Calculated properties

Crystal, Case, Functional, Shortest bond length Hf-O [Å], Longest bond length Hf-O [Å], Bond length Hf-F (to the adsorbate) [Å]
"hydroxylated monoclinic HfO2(-111) surface (2.3 terminal OH/nm², 2.3 bridging OH/nm²)", "surface Hf atom (bonded to 6 O, and to F of the adsorbate; 1.9 Å below the adsorbate-free surface's top heavy atom) beside intact adsorbed SF6, adsorption density 0.76 nm⁻²", r2SCAN+rVV10, 1.97, 2.28, 2.59